r2SCAN gives TlFe3O6 (P2/c, #13) a net magnetization of 0.00 μB per atom.